Compound & Symmetry & Case & Theory & Remark & Refractive index at 1550 nm (for photon energies below the direct gap) & Refractive-index anisotropy Δn at 1550 nm (when below the direct energy gap) \\
\hline
NdWN$_3$ & No. 33 & gap: own, wavelength: 1550, thickness: 500 & r2SCAN with independent particles and r2SCANh's gap, at 1550 nm & 4f levels left out & 3.30 & 0.284 \\
ordered Ba$_{0.5}$Sr$_{0.5}$ZrSe$_{0.5}$S$_{2.5}$ & No. 11 & gap: own, wavelength: 1550, thickness: 500 & r2SCAN with independent particles and r2SCANh's gap, at 1550 nm & - & 2.66 & 0.197 \\
pyrite-type magnesium ditelluride & - & gap: own, wavelength: 1550, thickness: 500 & r2SCAN with independent particles and HSEsol's gap, at 1550 nm & - & 2.98 & 0.000 \\
ordered In$_{0.4}$Al$_{0.6}$As & No. 44 & gap: own, wavelength: 1550, thickness: 500 & r2SCAN with independent particles and r2SCANh's gap, at 1550 nm & - & 3.01 & 0.020 \\